DFT results

the product complex of the gas-phase ligand exchange Ru(acac)2(CO)2 + SiH2I2 → Ru(acac)I(CO)2 + SiH2IOC(CH3)(CHC(CH3)(O)), singlet; acac: acetylacetonate by ωB97X-D3(BJ) -> d(Ru–O) for the bond broken by the reaction 4.12 angstrom, Mayer bond order of the reaction's scissile Ru–O bond 0.00, d(Si–I) for the bond broken by the reaction 3.73 angstrom, Mayer bond order of the reaction's scissile Si–I bond 0.06, separation of the ruthenium and iodine atoms between which the reaction forms a bond 2.67 angstrom, Mayer bond order of the new Ru–I bond made by the reaction 0.90